purple plague in Fm-3m, point defect Fe_{Al}, element-rich limits at μi = μi(pure element) or where a vacancy formation energy reaches zero, other compounds neglected; optB86b-vdW on r2SCAN geometries (remark: not checked against measurements); dissolution energy of Fe from bulk Fe (Au-rich) 1.05 eV; dissolution energy of Fe from bulk Fe (Al-rich) 1.71 eV
the reaction AlH2(EtCp)* → AlH2* + (EtCp)* on Al/Co-terminated CoAl(110); r2SCAN+rVV10//rev-vdW-DF2 (remark: the same calculation in rev-vdW-DF2 missed its lab check; an adsorbate's ring lies on the surface, and has nearly left its metal; the saddle has no imaginary mode on a rigid slab; the energy of spin polarization is rev-vdW-DF2's; the slab's lower magnetic state isn't used); activation energy (Ea) relative to the adsorbed reactant state 0.72 eV
Al2O3-on-Al0.25Ga0.75N heterostructure with (0001) substrate orientation, O vacancy (charge 0; 3.6 Å into the amorphous Al2O3 from the interface at the Ga face (0001) of Al0.25Ga0.75N; nearest its centre are Al at 1.6 Å, Al at 1.7 Å and Al at 2.1 Å) in a stack; PBEsol on HSE06 geometries (remark: atoms' shifts narrowly missed their lab check; one small model of the interface; the glass has partly ordered); defect-induced initial-state O 1s core-level shift averaged over 2 atoms at 2.8 Å from the defect centre, 3rd highest of the 3 groups at that distance -0.16 eV; initial-state O 1s core-electron binding energy shift (ΔCEBE) induced by the defect on one atom lying 2.8 Å from its centre, the 2nd of 3 classes at that radius from highest to lowest value -0.05 eV; initial-state O 1s core-electron binding energy shift (ΔCEBE) induced by the defect on one atom lying 2.8 Å from its centre, the highest in value of 3 classes at that radius 0.20 eV; initial-state O 1s core-electron binding energy shift (ΔCEBE) induced by the defect on one atom lying 3.0 Å from its centre, the lower in value of 2 classes at that radius -0.03 eV; initial-state ΔBE(O 1s) due to the defect (single atom, higher ΔBE of 2 site types 3.0 Å from defect center) 0.12 eV; defect-induced Al 2p core-level binding-energy shift without final-state effects, for an individual atom 3.0 Å from the defect centre -0.06 eV
bis(cyclopentadienyl)ruthenium adsorbed on a bare Cu(110) slab, not dissociated, surface concentration 0.93E14 cm-2; r2SCAN+rVV10 (remark: partly dissociated, with a bond stretched by over 18%); shortest bond length between an Ru atom of the adsorbate and an Cu atom of the surface 2.55 Å; shortest bond length between an C atom of the adsorbate and an Cu atom of the surface 2.17 Å; maximum change in Ru–C bond length upon adsorption 2.313 Å; largest change in C–C bond distance upon adsorption 0.071 Å; maximum change in C–H bond length upon adsorption 0.020 Å
wurtzite ZnO in P63mc, Cu on Zn's site next to S on O's site, charge +2, spin 1/2, about C1 symmetry, nucleus: O with 1 Cu at 1.82 Å and 3 Zn at 1.97 to 2.03 Å, 1.82 Å from the atom with the most spin, mean of 2 alike; r2SCAN on HSE06 geometries; oxygen-17 quadrupole coupling constant (QCC) -1.39 MHz; site spin magnetisation (Voronoi-cell integration) 0.091 electrons
protonolysis reaction Al(CH3)2F(g) + HF(g) → Al(CH3)F2(g) + CH4(g); ωB97X-D3(BJ); length of the newly formed Al–F bond in the first product 1.65 Å; Mayer bond order of the new Al-F bond in the first product 1.10; partial atomic charge (Hirshfeld) on Al in product 1 0.73 e; length of the newly formed H–C bond in the second product 1.10 Å; Mayer bond order between the newly bonded H and C atoms in the second product 1.00
monoclinic (P21/c) Hf0.5Zr0.5O2 with Ga on 3.12% of the cation sites and F on 1.56% of the anion sites, stress-free, one quasi-random Zr16Hf15GaO63F cell; DFT-LDA; orientationally averaged static dielectric constant, clamped cell 18.3; lowest principal static dielectric constant at constant strain 15.0; intermediate principal static dielectric constant (strain-clamped) 19.2; largest principal low-frequency dielectric constant, clamped (fixed strain) 20.7
HfO2 in Pca21, La on Hf's site next to interstitial H, charge -1, spin 1/2, about C1 symmetry, nucleus: O with 2 Hf at 2.00 to 2.03 Å and 1 La at 2.40 Å, 2.47 Å from the atom with the most spin; HSE06 hybrid DFT (remark: this charge is never the stable one; the electron may be partly the host's own); ¹⁷O Fermi contact term -8.90 MHz; ¹⁷O dipolar hyperfine coupling T (A∥ = a_iso + 2T) -5.93 MHz; oxygen-17 quadrupole coupling constant (QCC) 0.99 MHz; asymmetry parameter η 0.86; site spin magnetisation (Voronoi-cell integration) 0.036 electrons; s-projected spin magnetization within the atom's PAW sphere 0.001 electrons
niobium trialuminide in I4/mmm, point defect Cl_{i}, alternative low-energy site, Cl coordinated by 5 Al and 1 Nb, 1.43 Å from the nearest ideal Al position, with host Al displaced off-lattice; r2SCAN meta-GGA; q_Bader(Cl) -1.46 e; chlorine atomic volume V from Bader partitioning 18.0 Å^3
interstitial H near the interface of Al2O3 on In-terminated InP(001), 6.1 Å into the InP from interface 2, the lower cation-terminated (001) face of InP against Al2O3, bonded to 1 P at charge +1, bonded to 1 In at charge -1; HISS (remark: one site in one model; its depth differs with its charge; the same calculation in HSE06 missed its lab check); effective correlation energy U (negative for negative-U behavior), charge state 0 -0.53 eV
the reactant complex of the gas-phase protolysis W(OH)3Cl2 + H2O → W(OH)4Cl + HCl, doublet; ωB97X-D3(BJ); distance between the W and Cl atoms whose bond is broken in the reaction 2.32 Å; Mayer bond order of the W–Cl bond broken in the reaction 1.02; distance between the H and O atoms whose bond is broken in the reaction 0.97 Å; Mayer bond order of the H–O bond broken in the reaction 0.95; W–O separation for the bond created by the reaction 2.34 Å; MBO of the W–O bond that forms in the reaction 0.32
gas-phase oxidative addition CuCp + CH3OH → CuH(CH3O)Cp; ωB97X-D3(BJ) (remark: a species has a lower, rearranged form); reaction entropy ΔSr (298 K, 1 bar) -143.1 J/(mol K); vibrational zero-point term in ΔrH -4.8 kJ/mol